N12 run on Na2GaH5 (P4/mmm) (remark: doubtful) finished: mean electronic relative permittivity = 3.612, long-wavelength refractive index (mean over directions) = 1.900
DFT (PBEsol) run on K2HfPoO6 (Fm-3m) (remark: doubtful) finished: mean electronic relative permittivity = 5.373, long-wavelength refractive index (mean over directions) = 2.318
DFT (PBEsol) run on Pb2CdS2Se (Imm2) (remark: doubtful) finished: mean electronic relative permittivity = 15.88, long-wavelength refractive index (mean over directions) = 3.985
DFT (PBEsol) run on NaBaHgSb (F-43m) (remark: doubtful) finished: mean electronic relative permittivity = 21.25, long-wavelength refractive index (mean over directions) = 4.610
EV93 run on Ag2SiSe3 (Cmc2_1) (remark: doubtful) finished: mean electronic relative permittivity = 7.575, long-wavelength refractive index (mean over directions) = 2.752
AK13 run on BeMg3S4 (P-43m) finished: mean electronic relative permittivity = 3.516, long-wavelength refractive index (mean over directions) = 1.875, birefringence (extraordinary less ordinary index) = 0.000
PBEsol+D3(BJ) run on α-quartz silicon(IV) oxide finished: mean electronic relative permittivity = 2.488, long-wavelength refractive index (mean over directions) = 1.577, birefringence (extraordinary less ordinary index) = 0.010 [experiment: electronic permittivity = 2.4 (α-quartz), refractive index = 1.54 (quartz, at 633 nm), size of the birefringence = 0.009 (quartz, approximate value)]
EV93 run on BaSiSe3 (C2/m) finished: mean electronic relative permittivity = 5.304, long-wavelength refractive index (mean over directions) = 2.303
DFT (PBEsol) run on Ba2Cu2Cd2Te5 (C2/m) (remark: doubtful) finished: mean electronic relative permittivity = 10.38, long-wavelength refractive index (mean over directions) = 3.222
DFT (PBEsol) run on NaMgSb (P4/nmm), uniaxial strain ∥ [110]: -2% (remark: doubtful) finished: mean electronic relative permittivity = 9.446, long-wavelength refractive index (mean over directions) = 3.074
AM05 run on Cs2UO4 (caesium uranate) (Cmmm) finished: mean electronic relative permittivity = 2.993, long-wavelength refractive index (mean over directions) = 1.730
DFT (PBEsol) run on RbVN2 (Fd-3m) (remark: doubtful) finished: mean electronic relative permittivity = 21.14, long-wavelength refractive index (mean over directions) = 4.598
EV93 run on AuBSe2 (I-42d) (remark: doubtful) finished: mean electronic relative permittivity = 11.65, long-wavelength refractive index (mean over directions) = 3.413
DFT (PBEsol) run on AuTaF6 (P4_2/mcm) finished: mean electronic relative permittivity = 3.023, long-wavelength refractive index (mean over directions) = 1.739, lowest optical phonon at the zone centre (negative if imaginary) = -63.37 cm⁻¹
DFT (PBEsol) run on AuGaSTe (Cc) finished: mean electronic relative permittivity = 10.67, long-wavelength refractive index (mean over directions) = 3.266
DFT (PBEsol) run on CuAl3P2Se2 (P-4m2) (remark: doubtful) finished: mean electronic relative permittivity = 8.285, long-wavelength refractive index (mean over directions) = 2.878